Simulation summary

Q: What does r2SCAN ΔSCF give for an O atom (neighbours Ga at 1.83 Å (which has 4 O), Ga at 1.87 Å (5 O), In at 2.22 Å (5 O); 3.32 Å from the defect) at an O vacancy (charge 0; the missing O was bonded to 2 In and 1 Zn; nearest metals In at 1.8 Å, In at 1.9 Å, Zn at 2.0 Å, Ga at 3.0 Å and Zn at 3.4 Å) in non-crystalline InGaZnO4 formed by cooling at 3 kelvin per picosecond (remark: not checked against measurements; a learned potential made the glass)?
A: The core-level O 1s binding-energy shift (relative to its element's mean in the defect-free film) is -0.58 eV.

Q: What does HSE06 ΔSCF on r2SCAN geometries give for Sn incorporated on the Si sublattice neighboring a Li interstitial in quartz (SiO2) (P3221, #154) (charge +1, atom: O with 1 Si at 1.63 Å, 1 Li at 1.96 Å and 1 Sn at 1.96 Å, 2.0 Å from the defect) (remark: such values missed their lab check)?
A: The core-level O 1s binding-energy shift (relative to the perfect crystal) is 0.79 eV.